rev-vdW-DF2 predicts that trigonal Ge2Ga2Te5 in No. 164 (+3% biaxial strain in the (0001) plane, other dimensions held) (remark: doubtful) has a density of electronic states g(E) within roughly 0.2 eV on either side of the Fermi level of 0.372 states/eV per atom and an energy difference ΔE with respect to the unstrained lattice of 13.92 meV per atom.

revPBE predicts that tetragonal ordered Si0.5Ge0.5 in No. 119 has a density of electronic states g(E) within roughly 0.2 eV on either side of the Fermi level of 0.362 states/eV per atom and an average Fermi velocity of 13.21 10⁵ m/s.

r2SCAN predicts that rhombohedral Al4HfZrC5 in No. 160 has a lattice parameter along the a axis of 3.328 Å, a c of 40.89 Å, a ρ_calc of 5.561 g cm⁻³, an avg. NN distance r_NN of 2.082 Å, a shortest Hf nearest-neighbour distance of 2.330 Å and a d_max from Hf to its first coordination shell of 2.359 Å.

PBEsol predicts that InGaAl2P4 in P3m1 (P3m1 order with 30% unlike pairs) has a ΔH_f of -0.4 eV/atom.